formula, space group, system, method, remark, substitution energy [eV]
AuNi4S8, "F-43m, No. 216", "In_Au, 1 in 4", TM, doubtful: it includes the strain energy of another functional's geometry, -0.78
Ba4ScBi3O12, Im-3m, "In substituting for Bi, 1 in 6", GGA-PBEsol, -, -1.41
GaIr2Ca2Si, "P4mm, No. 99", "Na_Ca (8-fold site), 1 in 8", SOGGA, doubtful: it includes the strain energy of another functional's geometry, 1.12
SrRhPF, P4/nmm, "Sb substituting for P, 1 in 8", MACE-MPA-0 (machine-learned potential), -, 0.58
Ga5In3As7Sb, "P1, No. 1", "Al_Ga (site 2 of 5), 1 in 10", r²SCAN, -, -0.33
TaTi3Si2Ge2, Pmm2, "Zr substituting for Ta, 1 in 4", r²SCAN, -, -0.72
In3BiTe4, Pmmn, "Mg substituting for In (site 2 of 2), 1 in 12", GGA-PBEsol, -, -1.03
Sb4SeTe5, Cm, "S substituting for Te (site 3 of 5), 1 in 15", r²SCAN+D3(BJ), doubtful: it includes the strain energy of another functional's geometry, -0.18
ZrHf4C4, "I4/m, No. 87", "N_C, 1 in 16", GGA-PBEsol, doubtful: two programs disagree under PBEsol, -2.07
Zr2AgAl, P4/mmm, "Zn substituting for Al, 1 in 8", PET-MAD-S 1.6 (machine-learned potential), -, 0.47
VNbO5, "Pnma, No. 62", "Ta_V, 1 in 4", r²SCAN+D3(BJ)-ATM, -, -1.19
InHf6Sb, "Pm-3, No. 200", "Bi_Sb, 1 in 4", GGA-PBEsol, -, 0.83
GaIn6P7, "P1, No. 1", "S_P (site 2 of 4), 1 in 14", DFT-LDA, doubtful: it includes the strain energy of another functional's geometry, -0.11
IrGe4, P3121, "Be substituting for Ir, 1 in 6", GGA-PBEsol, -, 2.84
W2LaSi2C, "P4/mmm, No. 123", "Al_Si, 1 in 8", HSE, doubtful: it includes the strain energy of another functional's geometry, 0.50
tetragonal IrV, -, "Fe_Ir, 1 in 16", r²SCAN+rVV10, -, 1.67
TlSe-type InGaTe2, I4/mcm, "Si substituting for In, 1 in 8", GGA-PBEsol, doubtful: the cell's symmetry or starting geometry may have kept it from a lower structure, 2.06
ζ-Sn3Cu10, "P63/m, No. 176", "Ag_Cu (site 2 of 4), 1 in 20", r²SCAN, -, 0.36
MoTa2Se4Te2, "P3m1, No. 156", "Cl_Te (site 2 of 2), 1 in 8", HSE, doubtful: it includes the strain energy of another functional's geometry, -0.36
Ba2YMoO6, Fm-3m, "La substituting for Y, 1 in 4", vdW-DF3-opt1, doubtful: it includes the strain energy of another functional's geometry, 1.52
Sc6SbAs3S2, P-1, "Y substituting for Sc (next to 3 As, 2 S and 1 Sb), 1 in 18", PET-OMAD-S (machine-learned potential), -, -0.24
Al2InBP4, "C2, No. 5", "Si_B, 1 in 6", HSE, -, -0.59
InScY2N4, "R3m, No. 160", "Si_In, 1 in 4", r²SCAN, -, 0.17
Zn2Hg2S3Se, "Cm, No. 8", "Bi_Se, 1 in 4", GGA-PBEsol, -, 2.34
AuPd, "C2/m, No. 12", "Cu_Au, 1 in 18", HSE, -, -0.12
ZnMgO2, "P3m1, No. 156", "In_Mg (site 2 of 3), 1 in 9", r²SCAN, -, 4.02
Ag2BeSiSe4, "I-4, No. 82", "Co_Ag (site 1 of 2), 1 in 10", r²SCAN+rVV10, -, 1.09
SiGe, "Pmm2, No. 25", "P_Si (site 3 of 5), 1 in 16", MACE-MPA-0 (machine-learned potential), -, -0.12
Ca3ZnO, R-3m, "Cl substituting for O, 1 in 7", HSE, -, 3.19
ilmenite-type magnesium metagermanate, "R-3, No. 148", "Pt_Mg, 1 in 8", GGA-PBEsol, -, 7.89
Al3GaN3P, "Cm, No. 8", "Si_Al (site 3 of 6), 1 in 12", MACE-MPA-0 (machine-learned potential), -, 1.29
Mg2Cd2ZnS5, Imm2, "Te substituting for S (site 5 of 5), 1 in 15", GGA-PBEsol, -, 1.18